Simulation summary

## Ir2PdGa3 (No. 123)
HSE06 results
bulk modulus: 206 GPa